With r2SCAN, we obtain for Ti at the Σ3 (112)[1-10] symmetric tilt grain boundary in fcc Ir (one solute atom per 0.72 nm²) (remark: this method missed its lab check) a segregation energy at the preferred site with respect to the substitutional position in bulk Ir (negative = exothermic) of 0.11 eV.